Calculated properties

We ran PBEsol on a neutral vacant Ru site (VRu) (site 2 of 2) in MgZn2-type ZrRu2 (36-site supercell) and found that its near-Fermi-level density of states (DOS, window half-width ≈ 0.4 eV) is 1.013 states/eV per atom.

We ran r2SCAN on trigonal GaAl3N3P (space group P3m1) and found that its near-Fermi-level density of states (DOS, window half-width ≈ 0.4 eV) is 0.053 states/eV per atom.

When cubic BaPtGe(0 0 1) (space group P213) (film 13.7 angstroms in thickness) is calculated with SCAN, the near-Fermi-level density of states (DOS, window half-width ≈ 0.2 eV) is 0.405 states/eV per atom.

When the (11-20) surface of Ga2Al3Sb4As (space group R3m) (4.3 Å film) is calculated with PBE, the computed Eg (direct) is 1.457 eV.